formula  symmetry  system  functional  remark  result
MoBr4(g) + 2 BH3(g) → Mo(s) + 2 BHBr2(g) + 2 H2(g)  -  -  RPBE//rev-vdW-DF2  this method missed its lab check, putting depositions too far uphill  ΔE_elec of reaction -1.81 eV; thermodynamic driving force as ΔG of reaction at 200 °C, each gas at 1 bar -2.32 eV; thermodynamic driving force as ΔG of reaction at 300 °C, each gas at 1 bar -2.40 eV; thermodynamic driving force as ΔG of reaction at 400 °C, each gas at 1 bar -2.49 eV
gaseous BCl2(NH3)⁻  -  singlet, in loosely held pieces, anion of: amminedichloroboron  ωB97X-D3(BJ)  -  shortest boron–chlorine distance 1.898 angstrom; B–N interatomic distance 3.249 angstrom
H-passivated Si(100)-2×1 (one H on every dimer atom) after H-to-F exchange at an areal density of 5.1 nm⁻²  -  recoil ejection of F from the surface, outermost F atom with 1 F-Si bond to the surface, recoil along the outward surface normal, 1.18 nm² cell, 0 K  r2SCAN molecular dynamics  this method missed its lab check on differences between elements' cohesive energies  E_th for recoil ejection 6.72 eV; E_th(recoil)/E_removal(frozen atoms) 1.17
SrAg5  P6/mmm, hexagonal  -  RPBE  not checked against measurements  a-axis Drude plasma energy squared 27.3 eV²; cc component of the squared intraband plasma frequency, (ħω_p,cc)² 61.1 eV²
am-InGaZnO4  -  O atom (bonded to 3 In and 1 Ga at 2.04 to 2.38 Å), defect-free quenched configuration #5  HSE06 on r2SCAN geometries  such values missed their lab check; a learned potential made the glass  C_Q(¹⁷O) -1.23 MHz
overall reaction TiCl4(g) + 4 SiH2Cl2(g) = TiSi2(s) + 2 SiCl2(g) + 8 HCl(g)  -  -  r2SCAN+rVV10//rev-vdW-DF2  this method missed its lab check, putting depositions too far uphill  ΔE_elec of reaction 9.84 eV; thermodynamic driving force as ΔG of reaction at 200 °C, each gas at 1 bar 6.51 eV; thermodynamic driving force as ΔG of reaction at 300 °C, each gas at 1 bar 5.86 eV; thermodynamic driving force as ΔG of reaction at 400 °C, each gas at 1 bar 5.22 eV
OH⁻-mediated Si–O bond scission in the SiO2 model cluster Si(OSiH3)2F-OSiH3 in water  -  with 3 extra explicit water molecules and 1 M etchant, via an associative route  r2SCAN-D4/SMD//B3LYP-D4  this method missed its lab check  relative Gibbs energy of the pre-reactive complex (25 °C, separated reactants as zero) 30.9 kJ/mol; ΔG of the adduct intermediate with respect to the separate reactants at 25 °C -26.6 kJ/mol; free energy of the second transition state (Si–O bond breaking) relative to the isolated reactants at 25 °C 17.3 kJ/mol; relative Gibbs energy of the post-reaction complex (25 °C, separated reactants as zero) -21.7 kJ/mol
clean β-Si3N4(0001) surface  -  C atom (in CH3; bonded to 3 H, and to Si of the surface) of reacted CH4 (split into CH3 (on Si) and H (on N)), at a coverage of 0.67/nm²  PBEsol ΔSCF on r2SCAN+rVV10 geometries  its lab check passed, but had no case like this; the surface is metastable, as it has a lower form; other products may be lower  C 1s core-electron binding energy (CEBE) from the adsorbate-free substrate's vacuum level on a scale anchored to one measured line 289.17 eV